Computed values

We ran SevenNet-0 (machine-learned potential) on B substituting for O (3-fold site) in AuPt2CaO6 (C2/m) (site fraction 1/18) and found that its substitution energy E_sub is 2.6 eV.
When AlAgY (P-6m2) is calculated with DFT-LDA, the electronic density of states near the Fermi level (within about 0.2 eV) is 0.574 states/eV per atom.
When Zr substituting for Y in double perovskite OsYBa2O6 (site fraction 1/4) is calculated with r2SCAN meta-GGA (remark: not the ground state; doubtful: differences from other cells or methods may come from unequal k-meshes, smearings or other settings), the maximum spin magnetic moment on a single atom is 1.357 μB.
We ran r2SCAN meta-GGA on Ca2RaSb2(10-11) surface (P-3m1) (11.9-Å-thick slab) and found that its electron affinity (EA) is 1.9 eV.
We ran HSE06 hybrid DFT on a neutral C vacancy (next to 6 Nb) in TiWNb2C4 (R3m) (simulation box of 32 atoms) and found that its electronic density of states near the Fermi level (within about 0.4 eV) is 0.274 states/eV per atom.
When In4AuPd7 (Cm) (two solute atoms far from each other) is calculated with r2SCAN meta-GGA, the length of lattice vector a is 11.38 Å, the b lattice parameter is 8.460 Å, the c-axis lattice parameter is 10.03 Å and the shortest Au···Au pair distance d_min is 4.068 Å.
We ran DFT-LDA on the (010) surface of ScNiGe (Pnma) (6.1 Å film) and found that its electronic density of states near the Fermi level (within about 0.2 eV) is 0.671 states/eV per atom.
We ran DFT (PBEsol) on the (110) surface of Ti2MoNi (P4/mmm) (8.7 Å film) and found that its electron work function is 4.4 eV.
When Ba substituting for Sr in CrScSr3O6 (R-3c) (8.33% Ba-doped) is calculated with HSE06 hybrid DFT (remark: not the ground state), the length of lattice vector a is 9.734 Å, the c-axis lattice parameter is 10.92 Å, the average distance from the dopant site to its 8 nearest neighbors is 2.700 Å and the per-atom volume change ΔV/V0 is 1.205 %.
When NiCrP(001) surface (Pnma) (6.7-Å-thick slab) is calculated with optPBE-vdW (remark: not the ground state), the magnetic moment per atom is 0.7 μB per atom.
When BiCuSrS3(001) surface (P21/m) (8.4-Å-thick slab) is calculated with r2SCAN meta-GGA, the electron affinity (EA) is 2.9 eV.
When a neutral S vacancy (next to 2 Mg and 2 Zn) in MgZn2S3 (P31m) (36-atom cell, from the pure elements) is calculated with DFT (PBEsol), the defect formation enthalpy ΔHf is 3.6 eV.